When AgBiCl2S (Cmcm) is calculated with DD-r2SCANH with spin-orbit coupling, the lowest direct band-to-band transition energy minus band gap in DD-r2SCANH is 0.00 eV.

When Rb2SbCl2F3 (Cmc21) is calculated with DD-r2SCANH with spin-orbit coupling, the lowest direct band-to-band transition energy minus band gap in DD-r2SCANH is 0.04 eV.

We ran DD-r2SCANH with spin-orbit coupling on N3TaTi (R3c) and found that its lowest direct band-to-band transition energy minus band gap in DD-r2SCANH is 0.06 eV.

We ran DD-r2SCANH with spin-orbit coupling on Ag2As2Th (P-3m1) and found that its lowest direct band-to-band transition energy minus band gap in DD-r2SCANH is 0.42 eV.

We ran DD-r2SCANH with spin-orbit coupling on Rb2MoSe4 (Pnma) and found that its lowest direct band-to-band transition energy minus band gap in DD-r2SCANH is 0.00 eV.

When lead fluoride iodide (P4/nmm) is calculated with DD-r2SCANH with spin-orbit coupling, the lowest direct band-to-band transition energy minus band gap in DD-r2SCANH is 0.00 eV.

We ran DD-r2SCANH with spin-orbit coupling on magnesium metagermanate (Pna2_1) and found that its lowest direct band-to-band transition energy minus band gap in DD-r2SCANH is 0.00 eV.

We ran DD-r2SCANH with spin-orbit coupling on N3NbO2Ti2 (C2/m) and found that its lowest direct band-to-band transition energy minus band gap in DD-r2SCANH is 0.00 eV.

When BaNNbO2 (P4mm) is calculated with DD-r2SCANH with spin-orbit coupling, the lowest direct band-to-band transition energy minus band gap in DD-r2SCANH is 0.38 eV.

We ran DD-r2SCANH with spin-orbit coupling on Na2HgO2 (I4/mmm) and found that its lowest direct band-to-band transition energy minus band gap in DD-r2SCANH is 0.13 eV.

When rubidium hexabromostannate(IV) (P-3m1) is calculated with DD-r2SCANH with spin-orbit coupling, the lowest direct band-to-band transition energy minus band gap in DD-r2SCANH is 0.05 eV.

We ran DD-r2SCANH with spin-orbit coupling on FI2KO5 (Pc) and found that its lowest direct band-to-band transition energy minus band gap in DD-r2SCANH is 0.08 eV.

We ran DD-r2SCANH with spin-orbit coupling on ZnInGaSe4 (I-4) and found that its lowest direct band-to-band transition energy minus band gap in DD-r2SCANH is 0.00 eV.

We ran DD-r2SCANH with spin-orbit coupling on BaS2Sr (R-3m) and found that its lowest direct band-to-band transition energy minus band gap in DD-r2SCANH is 0.32 eV.

We ran DD-r2SCANH with spin-orbit coupling on Ag2BeGeTe4 (I-4) and found that its lowest direct band-to-band transition energy minus band gap in DD-r2SCANH is 0.19 eV.

When zinc zirconate (R3c) is calculated with DD-r2SCANH with spin-orbit coupling, the lowest direct band-to-band transition energy minus band gap in DD-r2SCANH is 0.00 eV.

When scandium oxide chloride (R-3m) is calculated with DD-r2SCANH, the lowest direct band-to-band transition energy minus band gap in DD-r2SCANH is 0.85 eV.

We ran DD-r2SCANH with spin-orbit coupling on dibarium titanate (Fmm2) and found that its lowest direct band-to-band transition energy minus band gap in DD-r2SCANH is 0.14 eV.

When Ag2CdI4 (I-42m) is calculated with DD-r2SCANH with spin-orbit coupling, the lowest direct band-to-band transition energy minus band gap in DD-r2SCANH is 0.00 eV.

We ran DD-r2SCANH with spin-orbit coupling on Au2BaO4 (I4_1/a) and found that its lowest direct band-to-band transition energy minus band gap in DD-r2SCANH is 0.00 eV.

When AuBiK2 (Cmcm) is calculated with DD-r2SCANH with spin-orbit coupling, the lowest direct band-to-band transition energy minus band gap in DD-r2SCANH is 0.21 eV.

We ran DD-r2SCANH with spin-orbit coupling on CsCu3S2 (P-3m1) and found that its lowest direct band-to-band transition energy minus band gap in DD-r2SCANH is 0.31 eV.

When Ca4Cl3F4I (P4mm) is calculated with DD-r2SCANH with spin-orbit coupling, the lowest direct band-to-band transition energy minus band gap in DD-r2SCANH is 0.04 eV.

We ran DD-r2SCANH with spin-orbit coupling on Cs2PSbSi (P-1) and found that its lowest direct band-to-band transition energy minus band gap in DD-r2SCANH is 0.31 eV.

We ran DD-r2SCANH with spin-orbit coupling on FOPbTl (Pmc2_1) and found that its lowest direct band-to-band transition energy minus band gap in DD-r2SCANH is 0.50 eV.

We ran DD-r2SCANH on InOOH-type scandium oxide hydroxide and found that its lowest direct band-to-band transition energy minus band gap in DD-r2SCANH is 0.09 eV.

We ran DD-r2SCANH on scandium carbodiimide (P6_3/mcm) and found that its lowest direct band-to-band transition energy minus band gap in DD-r2SCANH is 0.08 eV.

When HfO6SnSr2 (P2_1/c) is calculated with DD-r2SCANH with spin-orbit coupling, the lowest direct band-to-band transition energy minus band gap in DD-r2SCANH is 0.03 eV.

We ran DD-r2SCANH on Na4S4Ti (I-42m) and found that its lowest direct band-to-band transition energy minus band gap in DD-r2SCANH is 0.11 eV.

We ran DD-r2SCANH with spin-orbit coupling on zinc-blende aluminium antimonide and found that its lowest direct band-to-band transition energy minus band gap in DD-r2SCANH is 0.56 eV.

When delafossite copper(I) aluminate (R-3m) is calculated with DD-r2SCANH with spin-orbit coupling, the lowest direct band-to-band transition energy minus band gap in DD-r2SCANH is 0.51 eV.

When Ge2Li2Mg5Te8 (P-3m1) is calculated with DD-r2SCANH with spin-orbit coupling, the lowest direct band-to-band transition energy minus band gap in DD-r2SCANH is 0.15 eV.